According to r²SCAN on HSE06 geometries, Li$_{In}$ in bixbyite In$_{2}$O$_{3}$ (charge -1, spin 1/2, on the In site with 6 O at a mean 2.19 Å, about C1 symmetry, nucleus: In with 6 O at 2.11 to 2.20 Å, 2.17 Å from the atom with the most spin) (remark: this charge is never the stable one; the isotropic part lacks core polarization) has a ¹¹⁵In isotropic hyperfine constant of -115 MHz and an anisotropic ¹¹⁵In hyperfine interaction constant b (A∥ = a + 2b) of -3.37 MHz.
At the PBEsol on HSE06 geometries level, the (V$_{O}$ + V$_{Ga}$) complex in monoclinic GaInO$_{4}$Zn in P2/m (Ga and Zn ordered in rows, charge 0, spin 1/2, on the O site with 2 Ga and 2 Zn at a mean 1.99 Å, about C1 symmetry, nucleus: In with 6 O at 2.10 to 2.26 Å, 4.75 Å from the atom with the most spin) (remark: the isotropic part lacks core polarization) shows a ¹¹⁵In isotropic hyperfine constant of -24.1 MHz and an anisotropic ¹¹⁵In hyperfine interaction constant b (A∥ = a + 2b) of 0.75 MHz.